With SevenNet-0+D3(BJ) (machine-learned potential), we obtain for Ba2CaSe3 in P-3m1 a bulk modulus K of 42 GPa. With WC, we obtain for Sb<sub>6</sub>TeSe<sub>3</sub> in Pm, #6 ((100) biaxial strain, ε = +3.6%) an electronic DOS in a window of about ±0.2 eV centered on the Fermi energy of 0.399 states/eV per atom. Calculations on RhSn4 in P3121 (-1% biaxial strain in the (11-20) plane) with r2SCAN yield an electronic DOS in a window of about ±0.4 eV centered on the Fermi energy of 0.280 states/eV per atom, an E<sub>strain</sub> of 2.236 meV per atom and an average in-plane stress (σ<sub>xx</sub> + σ<sub>yy</sub>)/2 (tensile > 0) of -1.511 GPa. Calculations on Cu<sub>2</sub>RhCo<sub>4</sub>Ni in P4/mmm, #123 with PBEsol yield a polycrystalline longitudinal sound velocity of 5.865 km/s, an aggregate shear-wave velocity V<sub>S</sub> of 3.017 km/s and a Θ<sub>D</sub> (elastic) of 450.3 K. With LDA, we obtain for cinnabar (HgS) in P3221 (at 1.5 GPa) a m<sub>e</sub>* of 0.33 m_0. Experiment gives HgS (sphalerite, F-43m) at ambient pressure an electron mass of 0.045 m_e. Calculations on Ni<sub>3</sub>P<sub>2</sub> in P-4m2, #115 (uniaxial [100] strain of +3%, laterally clamped) with r2SCAN yield an electronic DOS in a window of about ±0.2 eV centered on the Fermi energy of 0.748 states/eV per atom, an E<sub>strain</sub> of 7.367 meV per atom and a uniaxial stress σ (positive in tension) of 6.087 GPa. With MACE-MPA-0 (machine-learned potential), we obtain for FeRhAu in P4/nmm a lowest ω<sub>opt</sub>(Γ) (< 0 if imaginary) of 49.51 cm⁻¹. With DD-RSH-CAM, we obtain for SrCaMg<sub>4</sub>O<sub>6</sub> in C2/m, #12 ((001) biaxial strain, ε = +1.5%) a calculated direct band gap of 6.395 eV. With MACE-MPA-0 (machine-learned potential), we obtain for La6SbBi5 in C2/m a lowest ω<sub>opt</sub>(Γ) (< 0 if imaginary) of 55.07 cm⁻¹. Calculations on Ra<sub>2</sub>LaOsO<sub>6</sub> in Fm-3m, #225 ((001) biaxial strain, ε = +3%) with PBEsol yield a reflectance at 589 nm of 20.62 %, a n at 589 nm of 2.663, an imaginary part of the refractive index at 589 nm of 0.046, a n at 193 nm of 2.508 and an imaginary part of the refractive index at 193 nm of 1.601. Calculations on CsVSe2 in C2/c (spins ferromagnetic) with PBEsol yield an electronic DOS in a window of about ±0.4 eV centered on the Fermi energy of 0.591 states/eV per atom, a degree of spin polarisation around E<sub>F</sub> of -11.50 % and a max. atomic spin moment m<sub>s</sub> of 0.406 Bohr magnetons. Calculations on Rb2SeI6 in Fm-3m with vdW-DF-C09 yield a cell volume per atom of 39.3 A^3/atom. Calculations on Ba<sub>2</sub>CdGa<sub>7</sub> in P-4m2, #115 with PBEsol yield a cell volume per atom of 22.5 A^3/atom. Calculations on Ge<sub>2</sub>TeS<sub>3</sub> in C2, #5 with TASK (remark: doubtful) yield a m<sub>h</sub>* (harmonic average over directions) of 1.472 m_0. With HSE12s, we obtain for GaVO<sub>4</sub> in Pnc2, #30 a calculated bandgap energy of 3.64 eV. Calculations on RbBiSTe in R3m, #160 with LDA yield a c<sub>33</sub> of 61.17 GPa, a c<sub>44</sub> of 26.67 GPa, a Poisson's ratio (Hill) of 0.275, a polycrystalline longitudinal sound velocity of 3.364 km/s, an aggregate shear-wave velocity V<sub>S</sub> of 1.873 km/s and a Θ<sub>D</sub> (elastic) of 196.1 K.